According to PBEsol, TaNb3O10 (Pm) has a mean separation ⟨d⟩ between tantalum and its 5 closest neighbors of 1.926 Å and a mean separation ⟨d⟩ between niobium and its 5 closest neighbors of 1.922 Å. According to PBE, Ru2CuAg (No. 10) has an electronic DOS in a window of about ±0.4 eV centered on the Fermi energy of 1.169 states/eV per atom. According to PBEsol, HfCoSi (No. 216) has an atomic volume of 15.6 Å^3/atom. According to PBE, InAlPSb (No. 156) (remark: doubtful) has an electronic DOS in a window of about ±0.2 eV centered on the Fermi energy of 0.079 states/eV per atom.